{"compound": "Mg5Te4S", "space_group": "I-4", "system": "temperature: 900, bands: hse06, doping: 20", "method": "Boltzmann transport with scattering in proportion to the density of states (r2SCAN's bands fitted to HSE06's, with spin-orbit coupling)", "thermoelectric power for 10²⁰ electrons/cm³ at 900 K assuming a relaxation time inversely proportional to the density of states [uV/K]": -33, "p-type Seebeck coefficient S (10²⁰ cm⁻³, 900 K, DOS-proportional scattering) [uV/K]": 279}